First-principles data

LiAg2SO4F [P-42m] was studied in r²SCAN (remark: doubtful: the cell and its end members may not have kept one structure), where its E_mix (ref. Ag3SO4F and Li3SO4F, both P-43m) equals 20.60 meV/atom.